Task: estimate the HSE06-D3(BJ)//r²SCAN+rVV10 result for the ligand transfer F* + AlCl(CH3)2 → Cl* + AlF(CH3)2, which hands Cl to a top Sc atom (originally bonded to 5 F; already with 2 Cl in place of as many F) on (100) ScF3 at the fivefold site (1.62 nm² cell) (remark: not checked against measurements; other bonds change too).
Answer: ΔE (separated reactants → separated products) -0.32 eV, ΔE from separated reactants to adsorbed products, prior to desorption -1.56 eV and desorption energy of the product molecule 1.24 eV

Task: estimate the RPBE//rev-vdW-DF2 result for CH2CC_ads → CHCC_ads + H_ads on aluminum-terminated NiAl(100) (remark: not checked against measurements).
Answer: Δ_rE for separately adsorbed species -0.11 eV

Q: What does optB88-vdW//rev-vdW-DF2 give for the bond-breaking step NH3* → NH2* + hydrogen adatom on ruthenium (10-15) with a preadsorbed NH density of 8.9 nm⁻² (1.35 nm² cell) (remark: not checked against measurements)?
A: The Δ_rE for separately adsorbed species is -0.25 eV.

Task: estimate the RPBE//rev-vdW-DF2 result for the reaction Rh(C2H4)2(Cp)* → Rh(cyclo[CCHCHCHCH])(C2H4)2* + H* on Rh(100) (remark: this method puts whole depositions too far uphill; an adsorbate's ring lies on the surface, and has nearly left its metal).
Answer: Δ_rE for separately adsorbed species -0.64 eV

Q: What does rev-vdW-DF2 give for CH3NHCH2CH2N(CH3)CH3_ads → CH3N(CH3)CH2CH2NCH3_ads + H_ads on aluminum-terminated Ni2Al3(10-11) (remark: not checked against measurements)?
A: The Δ_rE for separately adsorbed species is -0.78 eV.

Task: estimate the HSE06-D3(BJ)//r²SCAN+rVV10 result for the reaction SiH3(g) + Cl* → SiH3Cl(g) (abstraction by a radical) at a surface Ge atom on Cl-covered Ge(110) (1.36 nm² cell) (remark: not checked against measurements; includes the strain of a crowded layer).
Answer: energy of the separated products relative to the separated reactants -1.47 eV, energy of the adsorbed products relative to the separated reactants, before desorption -1.88 eV and desorption energy E_des (gaseous product) 0.41 eV

Task: estimate the optB88-vdW//rev-vdW-DF2 result for the dissociation of adsorbed CF3CHO into adsorbed CF3CO and H on Ir(100) (remark: not checked against measurements).
Answer: Δ_rE for separately adsorbed species -0.85 eV

Q: What does optB88-vdW//rev-vdW-DF2 give for MoP(PF3)3_ads → MoP(PF3)2_ads + PF3_ads on Mo2N(001) (β phase, Mo/N surface termination) (remark: this method puts whole depositions too far uphill)?
A: The Δ_rE for separately adsorbed species is 0.28 eV.

Task: estimate the RPBE//rev-vdW-DF2 result for the reaction Ru(Cp)* → Ru* + (Cp)* on Al-terminated RuAl(100) precovered with 7.4 Al per nm² (1.07 nm² cell) (remark: this method puts whole depositions too far uphill).
Answer: Δ_rE for separately adsorbed species 2.00 eV

Q: What does optB88-vdW//rev-vdW-DF2 give for the surface reaction CH3CH2I_ads → CH2CH2I_ads + H_ads on Mo(110) with 10.7 × 10¹⁴ cm⁻² of preadsorbed O (1.12 nm² cell) (remark: not checked against measurements; the layer rearranges into a higher form than its reference, and a lower one may exist; the layer rearranges into a lower form than its reference; the layer has a lower arrangement that the search missed)?
A: The Δ_rE for separately adsorbed species is 0.45 eV.

Task: estimate the rev-vdW-DF2//r²SCAN+rVV10 result for the reaction AsH2* + H* → AsH* + H2(g) (elimination from an adsorbed fragment; the group's H leaves with the other site's H, and its As atom bonds to that site) at two bonded surface atoms (In-AsH2 and As-H) on otherwise unpassivated InAs(110) surface (1.57 nm² cell) (remark: not checked against measurements; the surface rearranged as it relaxed).
Answer: reaction energy with products at infinite separation 0.45 eV, reaction energy, final state = products on the surface before desorption 0.40 eV and desorption energy E_des (gaseous product) 0.06 eV

Q: What does optB88-vdW//rev-vdW-DF2 give for the reaction Al(CH3CH(CH2)CH3)(acac)* → Al(acac)* + CH3CH(CH2)CH3* on Al/Cu-terminated η2-CuAl(001) (axes b < c < a) (acac: acetylacetonate) (remark: this method puts whole depositions too far uphill)?
A: The Δ_rE for separately adsorbed species is 0.50 eV.

Q: What does r²SCAN+rVV10 give for the reaction P=O + H2 → P(H)-OH of one molecule with one P=O bond in phosphorus-doped oxide (PSG) with 1 P per 8 Si (Si32P4O74 cell) (at one 1.46 Å bond picked for a low transition state, with the attacked P bonded to 4 O, and the double bond's O to 1 P) (remark: this method missed its lab check on reaction energies; the glass is a bond-switching model)?
A: The E(product) − E(empty glass) − E(free molecule) is 0.95 eV.

Q: What does PBE0-D3(BJ) on r²SCAN+rVV10 geometries give for the reaction Mg-O + NH3 → Mg-NH2 + H-O of one molecule with one Mg-O bond in MgSiO3 glass (mean over 3 typical bonds) (remark: the same calculation in r2SCAN+rVV10 missed its lab check on reaction energies; a learned potential made the glass; the search is unsure in glasses with a metal; at some sites the attacked bond doesn't fully break)?
A: The E(product) − E(empty glass) − E(free molecule) is 1.55 eV.

Q: What does rev-vdW-DF2 give for SiF2I2(ads) → SiF2I(ads) + I(ads) on tetragonal MoSi2(110) (Mo/Si termination) (remark: not checked against measurements)?
A: The Δ_rE for separately adsorbed species is -0.97 eV.

Task: estimate the rev-vdW-DF2 result for the loss of one H atom from adsorbed CNH to the Ni/Si-terminated NiSi(111) surface, leaving CN* and H* (remark: not checked against measurements).
Answer: Δ_rE for separately adsorbed species -0.26 eV